First-principles data

Calculations on HgZnSeTe in #160 with PBE (remark: doubtful) yield a Voigt–Reuss–Hill shear modulus of 13.68 GPa, an aggregate Young's modulus Y (VRH) of 36.91 GPa, an elastic tensor component C11 of 57.86 GPa, an elastic tensor component C12 of 31.99 GPa, an elastic tensor component C13 of 28.15 GPa and an elastic tensor component C33 of 75.31 GPa.

Calculations on zirconium orthogermanate in #125 with PBEsol yield a Voigt–Reuss–Hill shear modulus of 77.83 GPa, an aggregate Young's modulus Y (VRH) of 210.1 GPa, a polycrystalline Poisson's ratio ν (Hill average) of 0.350, a speed of sound (longitudinal, polycrystalline) of 7.409 km/s and a polycrystalline shear wave velocity of 3.559 km/s.

Calculations on GaBN2 in P3m1 with PET-OMAD-S (machine-learned potential) yield a Voigt–Reuss–Hill shear modulus of 128.5 GPa, an aggregate Young's modulus Y (VRH) of 327.3 GPa, an elastic tensor component C11 of 377.4 GPa, an elastic tensor component C12 of 170.8 GPa, an elastic tensor component C13 of 116.3 GPa and an elastic tensor component C33 of 644.0 GPa.

With PET-OMat-S (machine-learned potential), we obtain for In6PAs4Sb in #156 a Voigt–Reuss–Hill shear modulus of 23.68 GPa, an aggregate Young's modulus Y (VRH) of 60.72 GPa, an elastic tensor component C11 of 82.02 GPa, an elastic tensor component C12 of 30.67 GPa, an elastic tensor component C13 of 25.68 GPa and an elastic tensor component C33 of 90.30 GPa.

With PET-OMat-S (machine-learned potential), we obtain for GaB3P4 in Amm2 (Ima2 order) a Voigt–Reuss–Hill shear modulus of 93.86 GPa, an aggregate Young's modulus Y (VRH) of 225.1 GPa, an ω_max(Γ) of the simulation cell of 729.2 cm^-1 and a relative energy E_rel (reference: P-43m ordering) of 4.381 meV/atom.

With SevenNet-l3i5 (machine-learned potential), we obtain for ZnGa2Se2Te2 in C2 a Voigt–Reuss–Hill shear modulus of 18.10 GPa, an aggregate Young's modulus Y (VRH) of 45.68 GPa, a polycrystalline Poisson's ratio ν (Hill average) of 0.262, a speed of sound (longitudinal, polycrystalline) of 3.311 km/s, a polycrystalline shear wave velocity of 1.881 km/s and a θD^el of 203.5 K.

With PET-OMat-S (machine-learned potential), we obtain for Pb3Ge8C in #6 a Voigt–Reuss–Hill shear modulus of 14.81 GPa, an aggregate Young's modulus Y (VRH) of 40.14 GPa, a polycrystalline Poisson's ratio ν (Hill average) of 0.355, a speed of sound (longitudinal, polycrystalline) of 3.178 km/s, a polycrystalline shear wave velocity of 1.506 km/s and a θD^el of 170.9 K.

Calculations on In2PAs in R3m with SevenNet-0 (machine-learned potential) yield a Voigt–Reuss–Hill shear modulus of 22.24 GPa, an aggregate Young's modulus Y (VRH) of 58.06 GPa, an elastic tensor component C11 of 83.53 GPa, an elastic tensor component C12 of 35.89 GPa, an elastic tensor component C13 of 32.14 GPa and an elastic tensor component C33 of 80.10 GPa.